DFT results

PBEsol ΔSCF on r2SCAN geometries predicts that Mg on Ga's site next to O on P's site in zinc-blende GaP (space group F-43m) (charge -2, atom: P with 3 Ga at 2.32 to 2.34 Å and 1 Mg at 2.58 Å, 2.6 Å from the defect) (remark: such values missed their lab check, which had only other elements; one k-point can split like atoms by about 0.3 eV) has a core-level P 2p binding-energy shift (relative to the perfect crystal) of -1.00 eV. HSE06 ΔSCF on r2SCAN geometries gives Sn on In's site next to a vacancy of In in zinc-blende InP (space group F-43m) (charge -2, atom: P with 1 Sn at 2.49 Å and 2 In at 2.56 Å, 2.3 Å from the defect) (remark: such values missed their lab check, which had only other elements; one k-point can split like atoms by about 0.3 eV) a core-level P 2p binding-energy shift (relative to the perfect crystal) of -0.58 eV.